DFT results

At the DFT-r2SCAN level, Ba2CoReO6 (space group Fm-3m) shows a mass per unit volume of 7.79 g/cm3 and a cohesive energy of 5.68 eV/atom. At the DFT-r2SCAN level, ZnGeN2 (space group No. 115) shows a shear modulus μ of 104 GPa and a Young modulus of 263 GPa. At the DFT-HSE06 level, Pd2Ga2O7 (space group No. 12) shows a BTE-calculated κ_latt in the direction of easiest heat flow at 300 K (DFT-HSE06) of 30.83 W/m-K. According to DFT-r2SCAN, Sc4RuGa3 (space group No. 123) has a phonon-limited resistivity along the most conductive direction at 300 K of 20.38 μΩ-cm. At the HSEsol level, AgSi2P3 (space group Cmc21) shows a computed smallest direct gap of 1.79 eV, a bandgap calculated with spin–orbit coupling (SOC) of 1.71 eV, a mass per unit volume of 3.74 g/cm3 and an E_hull (compound itself excluded from the hull) of 1 meV per atom. According to DFT-HSE06, ordered Rb0.75Li0.25Cl (space group No. 167) has a computed VBM–CBM gap of 6.2 eV. At the DFT-r2SCAN level, CaCuTeF (space group No. 129) shows a shear modulus μ of 16 GPa and a Young modulus of 43 GPa. At the Meep, on r²SCAN level, Ta3Ge (space group No. 63) shows an image contrast of the mask's dense lines of 94.2 % and a mask ΔBF between two pitches of 6.9 nm. At the DFT-r2SCAN level, the LiNbO2F2(100) surface (space group No. 4) shows a surface energy γ of 0.5 J/m². At the r²SCAN+rVV10, harmonic level, CdTeSe (space group No. 198) (element: Te) shows an RMS displacement of Te along one axis at 298 K (r2SCAN+rVV10) of 0.111 angstrom. At the DFT-r2SCAN level, TiFeIrAl (space group F-43m) (temperature: 300, carriers: electrons, doping: 19) shows an n-type power factor anisotropy at 300 K (AMSET, best-axis peak over worst-axis value at the same doping) of 1.0, a peak n-type ZT at 300 K with an assumed lattice thermal conductivity of 1.52, a deformation potential constant E1 for electrons of 2.3 eV, an electronic dielectric constant supplied to AMSET of 28.5, a static dielectric constant used in AMSET of 44.7 and an effective polar phonon energy of 44 meV. At the r²SCAN+rVV10 level, NdOF (space group No. 62) shows a mass per unit volume of 7.22 g/cm3 and an E_hull (compound itself excluded from the hull) of 22 meV per atom. Measurements on NdOF (phase not stated) find a density of 6.69 g/cm³.